Simulation summary

Y2Mn2C3 in C2/m
functional: DFT (r2SCAN)
average Bader volume of Y: 13.9 Å³
average Bader volume of Mn: 10.1 Å³
average Bader volume of C: 13.9 Å³

BiYK2Te4 in P2/m
functional: r2SCAN+rVV10
electron density-of-states effective mass: 0.48 m₀
conduction-band effective DOS at 300 K: 8.4e+18 cm⁻³
gap to the next-higher conduction band: 0.40 eV
hole mass: 0.92 m₀
hole DOS effective mass: 1.8 m₀
VB effective density of states at 300 K: 6.2e+19 cm⁻³

V5Mo2Cr in Pbam
functional: DFT (r2SCAN)
mean atomic volume: 13.7 Å3/atom

MoSi2-type ZnTi2 in I4/mmm
functional: DFT (r2SCAN)
DOS at E_F: 0.90 per eV per atom